Calculated properties

Q: What does DFT-r2SCAN give for CoNi3Si8 (Pm-3m) (remark: metallic, and in good metals electrons carry most of the heat)?
A: The electronic part of the thermal conductivity at 300 K derived from the electrical resistivity via the W–F law is 93 W/mK, the B/G is 2.07, the P-wave velocity VP is 7.65 km/s, the speed of sound (transverse waves) is 4.14 km/s, the mean acoustic wave velocity is 4.62 km/s, the Debye temperature TD is 589 K and the κph,min is 1.6 W/mK.